Computed values

DFT-HSE06 gives K2AuBr2Cl2 in No. 65 (under biaxial strain of -1.5% in the (001) plane) a calculated band gap of 0.00 eV.
DFT-PBEsol predicts that ordered CuS0.5Te0.5 in No. 160 has an energy of formation of -0.10 eV/atom.